Calculations on RbCaBrI$_{2}$(010) surface in #11 (9.2 Å film) with HISS yield an E$_{vac}$ − E$_{VBM}$ of 6.8 eV.
Calculations on Li2CaMgCl6 in R3 with MVS yield a calculated largest gap near E$_{F}$ of 6.914 eV and a calculated ε(lowest unoccupied) − ε(highest occupied) of 6.914 eV.
With SOGGA, we obtain for MgPd$_{3}$P(010) surface in #11 (7.8 Å film) (remark: doubtful: it includes the strain energy of another functional's geometry) a surface energy γ of 1.3 J/m².
Calculations on Au substituting for Li (4-fold site) in Li2O in Pnma (1 in 32) with PBEsol yield an energy of substitution of 4.1 eV.